compound; space group; case; functional; result
Cu2SiSe3; #9; (010)-plane biaxial strain: -1.6%; N12-SX; computed minimum vertical band gap 1.581 eV
CaK2Se2; #164; -; revM06; computed minimum vertical band gap 4.151 eV
AgBC4PN3; #160; uniaxial strain ε = -1.2% along [11-20]; HSE; "computed minimum vertical band gap 5.200 eV; strain-induced change in total energy 0.157 meV atom⁻¹; uniaxial normal stress (compression negative) -0.158 GPa"
C38H52N2O2; #2; -; HSE06+D3; computed minimum vertical band gap 2.920 eV